diamond-cubic Ge, Cr interstitial (Cr(i)), charge +1, 5 unpaired electrons, no free-carrier scattering, 1e20 defects/cm³
functional: r2SCAN + T-matrix and Boltzmann transport
remark: this method missed its lab check on dopants that give free carriers; leaves out scattering by the defect's spin or reorientation
mean inverse phonon lifetime at 0.5 THz from defect-induced force-constant changes alone: 0.023 ns⁻¹
mean inverse phonon lifetime at 1 THz from defect-induced force-constant changes alone: 0.40 ns⁻¹
mean inverse phonon lifetime at 1.5 THz from defect-induced force-constant changes alone: 3.3 ns⁻¹
mean inverse phonon lifetime at 2 THz from defect-induced force-constant changes alone: 42 ns⁻¹
mean inverse phonon lifetime at 3 THz from defect-induced force-constant changes alone: 20 ns⁻¹
mean inverse phonon lifetime at 4 THz from defect-induced force-constant changes alone: 30 ns⁻¹

wurtzite AlN (space group P63mc), As interstitial (As(i)), neutral, 1 unpaired electron, 1e20 defects/cm³
functional: PBEsol (partly with r2SCAN force constants) + T-matrix and Boltzmann transport
remark: the same calculation in r2SCAN missed its lab check; leaves out scattering by the defect's spin or reorientation
mean inverse phonon lifetime at 2 THz from defect-induced force-constant changes alone: 1.5 ns⁻¹
mean inverse phonon lifetime at 3 THz from defect-induced force-constant changes alone: 11 ns⁻¹
mean inverse phonon lifetime at 4 THz from defect-induced force-constant changes alone: 88 ns⁻¹
mean inverse phonon lifetime at 6 THz from defect-induced force-constant changes alone: 210 ns⁻¹
mean inverse phonon lifetime at 8 THz from defect-induced force-constant changes alone: 180 ns⁻¹
mean inverse phonon lifetime at 12 THz from defect-induced force-constant changes alone: 180 ns⁻¹